Formula; Symmetry; System; Functional; Remark; Electron effective mass [m_e]; experimental value
Pb6SeS5; C2/m; (010)-plane biaxial strain: +1.5%, cell clamped out of plane; GGA-PBE; -; 0.16; -
SnSi5; Imm2; at 0.5 GPa; optB86b-vdW; doubtful; 0.27; -
ZrSi2N4; R3m; -; GGA-PBEsol; -; 0.82; -
ordered K0.5Li0.5NbO3; R3; -; GGA-PBEsol; -; 1.07; -
ordered Sn0.25Si0.75O2; R3m; -; GGA-PBEsol; -; 1.54; -
phenacite-type germanium nitride; -; -; GGA-PBE; -; 0.23; -
SnWO5; Pmn21; -; r²SCAN; -; 0.72; -
SnSi5C6; P3m1; -; DFT-LDA; -; 0.45; -
SeO2; Pmc21; +2% biaxial strain in the (001) plane; PBE+D3(BJ); doubtful; 0.93; -
pyrite-type tin dioxide; Pa-3; +1% (111) biaxial strain; GGA-PBE; -; 0.10; unstrained SnO2 (P42/mnm): electron mass = 0.3 m_e (density-of-states)
ordered Ge0.25Si0.75O2; C2/m; -; GGA-PBEsol; -; 0.43; -
NbS2Cl2; C2/m; -2.4% axial strain along [100] at fixed cross-section; DFT-LDA; doubtful; 0.67; -
KCaHfNbO6; F-43m; -; DFT-LDA; -; 0.46; -
YScAl2N4; Pmm2; under uniaxial strain of -4.5% in the [100] direction; GGA-PBEsol; -; 0.32; -
anti-Ruddlesden–Popper Ca4As2O; -; under uniaxial strain of -1% in the [001] direction; GGA-PBE; -; 0.27; -
ordered Ga0.5Al0.5P; Pmc2_1; +1.12% [010]/[001] shear strain; GLLB-SC; -; 0.32; -